Simulation summary

* zincite (zinc oxide), vanadium substituting for zinc, charge +2, spin 1/2, about Cs symmetry, nucleus: Zn with 4 O at 1.93 to 2.11 Å, 3.27 Å from the atom with the most spin, mean of 2 alike: DD-PBE0 on HSE06 geometries (remark: the isotropic part lacks core polarization) isotropic hyperfine coupling constant of ⁶⁷Zn 3.98 MHz, axial hyperfine parameter b(⁶⁷Zn) (where A∥ = a + 2b) 0.34 MHz